First-principles data

Q: What does r2SCAN+rVV10 give for a (110) slab of InAlP2 [I-42d]?
A: The specific surface energy is 1.00 J/m2.

Task: estimate the r2SCAN meta-GGA result for a (103) slab of lanthanum copper oxytelluride [P4/nmm].
Answer: specific surface energy 0.65 J/m2

Task: estimate the r2SCAN meta-GGA result for the (103) surface of Ti2TcFe [P4/mmm].
Answer: specific surface energy 2.71 J/m2

Task: estimate the r2SCAN+rVV10 result for the (010) surface of Ag13Cu4Te3I15 [Pmm2].
Answer: specific surface energy 0.22 J/m2

Task: estimate the r2SCAN+U result for the (101) surface of Sr5Cu2O8 [I4/mmm] (remark: may be polar).
Answer: specific surface energy 1.16 J/m2

Q: What does r2SCAN meta-GGA give for the (11-20) surface of ThZr2 [P6/mmm]?
A: The specific surface energy is 1.46 J/m2.

Task: estimate the r2SCAN+rVV10 result for the (101) surface of AlPoI [P21/c].
Answer: specific surface energy 0.22 J/m2

Q: What does r2SCAN meta-GGA give for the (101) surface of Ag4SiO4 [P42/n]?
A: The specific surface energy is 0.62 J/m2.